DFT results

## tetragonal SrCu9Al4 (I4/mcm)
DFT-r2SCAN results
phonon-limited resistivity at 300 K along the best direction in r2SCAN: 14.36 μΩ cm
ratio of the highest to the lowest resistivity by direction in r2SCAN: 1.79
phonon-limited resistivity at 77 K by Ziman's formula in r2SCAN: 2.97 μΩ cm
rise of the phonon-limited resistivity with temperature at 300 K in r2SCAN: 0.370 % per K
Drude lifetime of the electrons at 300 K in r2SCAN: 12.0 fs
plasma energy in r2SCAN: 4.48 eV

## rhombohedral Ba3SrCa3 (R3)
DFT-r2SCAN results
volume: 55 Å³/atom

## MgCo2MnO6 (R3), temperature: 300
Boltzmann equation in r2SCAN+U results
remark: without scattering by spins
mean lattice thermal conductivity in r2SCAN+U at 300 K: 33.1 W/(m K)
lattice thermal conductivity in its worst direction at 300 K by the Boltzmann equation in r2SCAN+U: 32.40 W/(m K)
ratio of the best direction's lattice thermal conductivity to the worst's at 300 K by the Boltzmann equation in r2SCAN+U: 1.07

## tetragonal Zn10Si9As12P4Te4 (I-4)
r2SCANh results
energy of formation: -0.3 eV/atom

## NiNb8PTe8 (P21212)
r2SCAN+rVV10 results
calculated band gap: 0.0 eV

## tetragonal Cu5Pt4O9 (I-42m)
r2SCAN+U results
shear modulus: 46 GPa
Young's modulus: 126 GPa

## hexagonal Bi2Ge2Te5
r2SCAN+rVV10 results
shear modulus: 24 GPa
Young's modulus: 59 GPa

## rhombohedral ordered PbTe0.75S0.25 (R-3m)
r2SCAN+rVV10 results
volume: 32 Å³/atom